DFT results

Within DFT-LDA, O₆Pb₂TiZr [Pmm2, #25] (-1.5% equibiaxial strain in (001)) (remark: doubtful) is found to have a harmonic average of the effective mass of holes over crystal directions of 0.476 m_0.